formula  space group  method  remark  result
Fe2Ni9Pb  P4/mmm  DFT-r2SCAN  -  elastic constant C13 147.4 GPa; elastic constant C33 256.6 GPa; elastic constant C44 104.7 GPa; largest spin moment on one atom 3.247 μB; Poisson's ratio (Hill average) 0.301; longitudinal speed of sound in a polycrystal 5.506 km/s
CsSbN2  Fd-3m  DFT-PBEsol  without LO-TO splitting  highest zone-center phonon frequency 1048 cm-1